Computed values

When a Zn atom (bonded to 4 O and 1 H; to 4 O without the defect; 1.94 Å from the defect) at an O vacancy holding one H (charge -1; as H on metal; the missing O was bonded to 1 In, 2 Ga and 1 Zn; nearest metals Zn at 1.6 Å, In at 2.0 Å, Ga at 2.3 Å, In at 3.2 Å and Ga at 3.4 Å) in low-density amorphous InGaZnO₄ (5.24 g/cm³) is calculated with LAK on r2SCAN geometries (remark: such values missed their lab check; a learned potential made the glass; it may ionize in a larger cell; metals trap two of the electrons, and in HSE06 such forms are almost never as stable as charge +1), the ⁶⁷Zn quadrupole coupling constant (C_Q) is 39.7 MHz.
We ran B2GP-PLYP-D3(BJ)//ωB97X-D3(BJ) on the gas-phase dissociative electron attachment e⁻ + AlHMeCl → AlHCl + CH3⁻ (remark: not checked against measurements) and found that its thermodynamic energy threshold E_thr at 0 K is 3.50 eV.
We ran PBEsol + Landauer transport on an hcp Ti(0001) interlayer of 7 atomic planes between fcc Ir(111) leads (listed from the bottom up, matched at 16:13:16 surface cells, strained by up to 1.8%, each crystal's close-packed rows turned from the last one's by 14° then 14°, the two leads twinned) (remark: the same calculation in r2SCAN missed its lab check on sharp joins of pure metals; an idealized interface) and found that its areal resistance is 3.62 fΩ m², its mean probability of electron backscattering at the interface is 87.4 % and its Landauer–Büttiker conductance per unit area is 0.2412 ×10¹⁵ S/m².
We ran HSE06 hybrid DFT on Sb atom adsorbed on the surface of a freestanding 1T-HfSe₂ monolayer (remark: such sites, shapes and spins missed their lab check) and found that its M_tot (spin only, q = -1) is 0.0 μB, its dNN(Sb–Se), q = -1 is 2.58 Å, its height of the Sb atom above the outermost atomic plane (q = -1) is 1.16 Å and its Bader charge of the Sb atom in charge state -1 is -0.01 e.
When a surface Hf atom (bonded to 6 O, and to S of the adsorbate; 1.8 Å below the adsorbate-free surface's top heavy atom) beside intact adsorbed H2S on hydroxylated monoclinic HfO2(-111), with 2.3 terminal OH and 2.3 bridging OH per nm² (coverage 0.76 per nm²) is calculated with PBEsol ΔSCF on r2SCAN+rVV10 geometries (remark: its lab check passed, but had no case like this; less sure for a transition metal in a compound), the Hf 4f7/2 core-level shift with respect to the substrate line is 0.10 eV.
We ran HSE06 + Boltzmann transport with a constant relaxation time on B2 CaTl (r2SCAN structure) (remark: the same calculation in r2SCAN missed its lab check on Hall coefficients for a constant mean free path) and found that its 295 K ordinary Hall coeff. (low field, − for electrons, + for holes) is 0.306 ×10⁻¹⁰ m³/C.
When CoSi thermal ALD (Co(acac)2 → SiH₃CH₃) on Co/Si-terminated CoSi(100) (doses: 10 Pa for 2 s then 100 Pa for 10 s, with 5 s purges, acac: acetylacetonate) is calculated with a mean-field microkinetic model on optB88-vdW//rev-vdW-DF2 (worse than guessing on published processes) (remark: this model missed its lab check; growth from the precursor alone may be false; the model has no sink for the precursor's carbon, so any that stays limits growth; no growth of CoSi, with solid SiO2 favoured; that may be false, as this functional puts deposition too far uphill), the net growth per cycle (GPC) of Co at 200 °C is 0.00 atoms/nm² and the net growth per cycle (GPC) of Si at 200 °C is 0.00 atoms/nm².
When the product complex of the gas-phase ligand exchange InCl3 + AlH(CH3)2 → InHCl2 + Al(CH3)2Cl (singlet) is calculated with PBE0-D3(BJ)//ωB97X-D3(BJ) (remark: not checked against measurements), the ΔH_298 with respect to the isolated reactants is -211.8 kJ mol⁻¹.
When Pca2₁ ZrO₂ with 12.5% Ga on cation sites, compensated by vacancies on 3.12% of O sites ((111) film at +2% biaxial strain, one quasi-random Zr28Ga4O62 cell) is calculated with DFT (PBEsol) (remark: not checked against measurements; the polar phase is strongly distorted), the mean static relative permittivity at constant strain is 31.0, the static dielectric constant normal to the film at fixed strain is 30.0, the average high-frequency dielectric constant ε∞ is 5.29, the static dielectric constant for E ∥ a (long axis), clamped cell is 21.3, the ε22^S (static) is 32.3 and the ε33^S (static, polar axis c) is 39.5.
We ran ωB97M-V/SMD//B3LYP-D4 on the aqueous cleavage of the Si-Si bond of SiH3-SiH3 (a cluster model of silicon) by NH2O⁻ (3 further explicit waters, etchant at 1 mol/L) (remark: this method missed its lab check) and found that its Gibbs free energy of the reactant complex relative to the separated reactants at 25 °C is 19.5 kJ mol⁻¹ and its G_rel of the product complex (25 °C, reference: infinitely separated reactants) is -82.6 kJ mol⁻¹.
We ran optB88-vdW//rev-vdW-DF2 on SiH3CH3 adsorbed on Si-terminated tetragonal MoSi2(112) (remark: the same calculation in rev-vdW-DF2 missed its lab check on binding energies) and found that its harmonic ΔG_ads at 200 °C, 10 Pa is 0.66 eV, its harmonic ΔG_ads at 300 °C, 10 Pa is 0.86 eV and its harmonic ΔG_ads at 400 °C, 10 Pa is 1.06 eV.
We ran r2SCAN+rVV10//rev-vdW-DF2 on the reaction Ru(acac)3* → Ru(CH3C(O)CHC(CH2)O)(acac)2* + H* on Ru(0001) precovered with 5.7 NH per nm² (1.59 nm² cell, acac: acetylacetonate) (remark: the same calculation in rev-vdW-DF2 missed its lab check on clean surfaces' barriers) and found that its energy of the activated complex relative to the reactant in the gas phase is -2.56 eV and its ΔEa,app (covered − clean), with gas-phase reference states is 1.19 eV.
When Ru at the Cu(111)/3C-SiC(111) coincidence interface with Si-terminated SiC (most stable site, one solute atom per 0.72 nm², matched at 13:9 surface cells, rotated by 13.9°, SiC strained by -1.4% and -1.4%) is calculated with r2SCAN meta-GGA (remark: an idealized interface, with no sites tried inside the SiC), the distance between the ruthenium solute and its closest carbon neighbor is 2.33 Å, the distance between the ruthenium solute and its closest silicon neighbor is 2.44 Å, the distance between the ruthenium solute and its closest copper neighbor is 2.58 Å, the Bader charge on the Ru solute atom is -0.37 e, the Hirshfeld magnetic moment of the Ru solute is 0.00 μB and the Voronoi cell volume of the Ru solute is 12.5 Å³.
We ran r2SCAN meta-GGA on Ca on Zr's site next to interstitial H in monoclinic ZrO2 in P21/c (charge -1, C1 symmetry, local vibrational mode: the 2nd highest of 2, a bend or wag of H across its bond to O) and found that its harmonic frequency shift on replacing the defect's hydrogen with deuterium is -337.7 1/cm and its harmonic H/D frequency ratio with the defect's H replaced by D is 1.387.
We ran r2SCAN on r2SCAN+rVV10 geometries on an O atom (in C6H18N3O3Sn; bonded to H and O; donating an H bond to O) of the adsorbed product of the step O-Sn(NMe2)3* + O3 → O-Sn(NMe2)2(NMeCH2-OOOH)* (earlier: Sn(NMe2)4 binds at O-H and loses NMe2 as HNMe2) on silanol-terminated SiO₂ (α-cristobalite, (101) face) with 4.9 single ≡Si–OH sites per nm² (coverage 0.61 per nm²) (remark: the product may have lower forms; less sure, as electrons probably drifted into a level that the hole pulls down) and found that its final-state Bader charge of O, including the core-hole charge is -0.39 e and its number of electrons gained by the adsorbate on core-hole formation from Bader analysis, which overestimates the charge transfer is 0.10.
We ran r2SCAN+rVV10 on a shorted capacitor of polar (Pca21) Hf0.5Zr0.5O2 (111) between Ru(0001) electrodes (6 cation planes thick, ordered alloy, hcp Ru strained to fit the film, abrupt single-domain model, polarization counted from cubic fluorite, with 1 O added for each outermost cation at its top interface, polarized toward the top interface) (remark: not checked against measurements) and found that its normal component of the electric field within the film (negative if directed against the polarisation) is 5.2 MV/cm.
When a knocked-on nitrogen atom in aluminium nitride in P6₃mc, No. 186 (wurtzite structure, bonded to 4 Al, 192-atom cell at 0 K, kicked about 3° off [0001], 69° from pointing at a bonded neighbour, on a line that passes 0.2 Å from the Al atom 3.1 Å ahead, one trajectory after a recoil of 74 eV) is calculated with HSE06 on r2SCAN geometries (remark: not checked against measurements), the stored defect energy after relaxation is 9.30 eV.
We ran TASK on an extra hydrogen atom in an interstitial position near the (001) Si/SiO₂ boundary (atomistic model 2) (5.3 Å into the amorphous SiO2 from interface 1, bonded to 1 O at charge +1, bonded to 1 Si at charge -1) (remark: one site in one model; its depth differs with its charge; the same calculation in HSE06 missed its lab check) and found that its effective U for charge state 0 is -0.70 eV.
We ran DD-PBE0 on interstitial H in amorphous In-Ga oxide (In:Ga = 1:2) (180-atom sample no. 7) (remark: a learned potential made the glass; the activation energy is too high, to judge by measurements) and found that its long-range migration enthalpy Em from the ground-state site, q = +1 is 1.35 eV.
We ran r2SCAN + T-matrix and Boltzmann transport on W on C's site in 4H-SiC in P63mc (4H polytype, hexagonal (h) C site, neutral, W relaxed off the site, like an interstitial beside a vacancy, averaged over directions) (remark: this method missed its lab check) and found that its defect concentration for a 10% reduction in lattice thermal conductivity at 300 K is 7e+17 cm⁻³ and its defect concentration for a 50% reduction in lattice thermal conductivity at 300 K is 1.7e+19 cm⁻³.
We ran PBEsol on r2SCAN+rVV10 geometries on Be substituting for Zn at the 180° domain wall on (213̄0) in wurtzite ZnO (an IDB* with a kink every 2½ cells, whose step moves those kinks, charge 0, one defect per 89 Å² of wall) (remark: not checked against measurements) and found that its Ea for the wall step through the defect, easier direction is 0.673 eV, its barrier to the wall stepping through the defect in the less favourable direction is 0.674 eV, its largest overall uphill energy for the domain wall to get past the defect, easier of the two directions is 0.673 eV, its overall activation energy for the domain wall to cross the defect, harder direction is 0.686 eV and its pristine-wall migration barrier for the same area of wall is 0.482 eV.
We ran RPBE + defect scattering theory on off-center O_Al in purple gold in Fm3̄m, No. 225 (remark: not checked against measurements; a host atom left its site as it relaxed; spin-orbit coupling would change it) and found that its specific residual resistivity (dilute limit) is 17.3 μΩ cm per at.%.
We ran r2SCAN+rVV10 on a free-standing (001) film of 10 cation layers cut from anatase (I41/amd) TiO2 (bare) (remark: not checked against measurements) and found that its mean cation q_Bader (cation layer 1 from the surface, two-face average) is 2.28 e, its mean cation q_Bader (cation layer 2 from the surface, two-face average) is 2.36 e, its mean cation q_Bader (cation layer 3 from the surface, two-face average) is 2.36 e, its mean cation q_Bader (cation layer 4 from the surface, two-face average) is 2.36 e and its mean cation q_Bader (cation layer 5 from the surface, two-face average) is 2.36 e.
We ran harmonic transition-state theory on rev-vdW-DF2 on the CH₃C(CH₂)N* + O* → CH₃C(CH)N* + OH* step on the (111) surface of Mo (remark: this method missed its lab check on barriers) and found that its log10 of the site-normalized forward rate constant in s⁻¹ at unit coverages, 200 °C is 4.5, its log10 of the site-normalized forward rate constant in s⁻¹ at unit coverages, 300 °C is 6.0, its log10 of the site-normalized forward rate constant in s⁻¹ at unit coverages, 400 °C is 7.0 and its lg(k_rev/s⁻¹) at 300 °C, site-normalised, unit coverages is 5.5.